Calculated properties

Calculations on the gas-phase formation of BI2CH3 and CH4 from BI(CH3)2 and HI by protonolysis with CCSD(T)//ωB97X-D3(BJ) yield an enthalpy change of the reaction at 298 K of -54.2 kJ/mol. With rev-vdW-DF2, we obtain for CHCHCH adsorbed on Ir(100) (remark: this method missed its lab check) an E_f (vs. CH4(g), H2(g)) of 1.59 eV.